First-principles data

r2SCAN+rVV10 predicts that a C atom (in C2H6ClSi; bonded to 3 H and Si; C-Si 1.83 Å) of reacted SiMe2Cl2 (split into C2H6ClSi (on O) and Cl (on Al)) on clean α-Al2O3(0001) (coverage 0.73 per nm²) (remark: other products may be lower) has a C–H bond length of 1.09 Å and a perpendicular height above the outermost heavy atom of the adsorbate-free substrate of 2.6 Å. r2SCAN+rVV10 predicts that a C atom (in a molecule with no bond to the surface; bonded to H, N and C; one of 2 alike) of intact adsorbed pyrrole on amorphous HfO2 with 6.7 OH per nm² (coverage 0.84 per nm²) (remark: one small patch, and a learned potential made the glass) has a C–H bond length of 1.08 Å, a C–N bond length of 1.37 Å, a r(C-C) of 1.37 Å and a perpendicular height above the outermost heavy atom of the adsorbate-free substrate of -0.6 Å. r2SCAN+rVV10 gives a C atom (in C5H5; bonded to H and 2 C; C-C 1.41 to 1.45 Å; one of 2 alike) of the adsorbed product of the step MgCp2 → Mg(C5H5)* + C5H5* on clean Ge(100)-p(2×2) with buckled dimers (coverage 0.78 per nm²) (remark: the product may have lower forms) a C–H bond length of 1.09 Å and a perpendicular height above the outermost heavy atom of the adsorbate-free substrate of 1.5 Å. r2SCAN+rVV10 predicts that a C atom (bonded to 3 H and C) of intact adsorbed EtOH on AlN(0001) with 0.75 F per top-layer Al atom (coverage 1.00 per nm²) (remark: the slab has an unscreened polarization field; a bond of the surface opens) has a C–H bond length of 1.09 Å, a r(C-C) of 1.50 Å and a perpendicular height above the outermost heavy atom of the adsorbate-free substrate of 2.3 Å. r2SCAN+rVV10 gives a C atom (bonded to 2 H and 2 C; C-C 1.52 Å) of intact adsorbed BuNH2 on pristine W(110) (coverage 0.88 per nm²) a C–H bond length of 1.10 Å and a perpendicular height above the outermost heavy atom of the adsorbate-free substrate of 3.8 Å. r2SCAN+rVV10 predicts that a C atom (bonded to 3 H and Si; one of 3 alike) of intact adsorbed SiMe4 on bare β-Si3N4(0001) (coverage 0.67 per nm²) (remark: the surface is metastable, as it has a lower form; at best metastable, as a reacted form is lower) has a C–H bond length of 1.09 Å, a C–Si bond length of 1.86 Å and a perpendicular height above the outermost heavy atom of the adsorbate-free substrate of 3.4 Å. r2SCAN+rVV10 gives a surface C atom (bonded to H and 3 C; 0.1 Å above the adsorbate-free surface's top heavy atom) beside reacted EtOH (split into C2H5O (on C) and H (on C)) on (2×1)-reconstructed bare diamond(100) surface with unbuckled dimers (coverage 0.99 per nm²) (remark: other products may be lower) a C–H bond length of 1.09 Å, a smallest bonded C–C distance of 1.53 Å and a longest C–C bond of 1.63 Å. r2SCAN+rVV10 predicts that a C atom (bonded to H and 2 N; C-N 1.32 to 1.33 Å) of intact adsorbed 1,2,4-triazole on amorphous SiO2 surface with F at an areal density of 4.1 atoms/nm² (coverage 0.69 per nm²) (remark: one small patch, and a learned potential made the glass; the surface is metastable, as it has a lower form) has a C–H bond length of 1.07 Å and a perpendicular height above the outermost heavy atom of the adsorbate-free substrate of 0.2 Å. r2SCAN+rVV10 gives a C atom (in C8H13Pt; bonded to 3 H and C) of the adsorbed product of the step Pt(MeCp)Me3 → Pt(MeCp)Me2* + Me* on pristine Al(111) (coverage 0.91 per nm²) (remark: the product may have lower forms) a C–H bond length of 1.09 Å, a r(C-C) of 1.49 Å and a perpendicular height above the outermost heavy atom of the adsorbate-free substrate of 4.8 Å. r2SCAN+rVV10 gives a C atom (bonded to 3 H and C; one of 4 alike) of intact adsorbed Hf(NEtMe)4 on pristine Mo(110) (coverage 0.65 per nm²) a C–H bond length of 1.09 Å, a r(C-C) of 1.53 Å and a perpendicular height above the outermost heavy atom of the adsorbate-free substrate of 4.3 Å. r2SCAN+rVV10 predicts that a C atom (in C2H6N; bonded to 3 H and N; one of 2 alike) of the adsorbed product of the step Ti(NMe2)4 → Ti(NMe2)3* + NMe2* on pristine Ir(111) (coverage 0.98 per nm²) (remark: the product may have lower forms) has a C–H bond length of 1.10 Å, a C–N bond length of 1.47 Å and a perpendicular height above the outermost heavy atom of the adsorbate-free substrate of 2.7 Å. r2SCAN+rVV10 gives a C atom (in C2H5Zn; bonded to 3 H and C) of the adsorbed product of the step Si-H* + ZnEt2 → Si-ZnEt* + C2H6 on Si0.5Ge0.5(100)-(2×1):H with one H per dimer atom (coverage 0.82 per nm²) (remark: one random arrangement of the alloy; the product may have lower forms) a C–H bond length of 1.09 Å, a r(C-C) of 1.53 Å and a perpendicular height above the outermost heavy atom of the adsorbate-free substrate of 3.4 Å.